clean Mo(110) vs. SiOCH modelled as methylated a-SiO2 with 2.8 Si-CH3/nm² and 1.4 OH/nm², initial uptake of MoCl5 after the inhibitor pyridine (100 Pa; a layer with a one-molecule gap in each cell wherever it stays), precursor partial pressure 10 Pa
functional: transition-state theory on rev-vdW-DF2//r2SCAN+rVV10 (no better than guessing on published processes)
remark: this method missed its lab check on sticking probabilities; first steps on ideal surfaces, not a film's selectivity; one patch of a glass that a learned potential made; the slab may have a lower form; this approach missed its lab check on selectivity; uptake on Mo(110) may be too high
log10 of the uptake selectivity for Mo(110) over SiOCH (ratio of rates) at 250 °C: 4.2
log10 of the uptake selectivity for Mo(110) over SiOCH (ratio of rates) at 400 °C: 4.2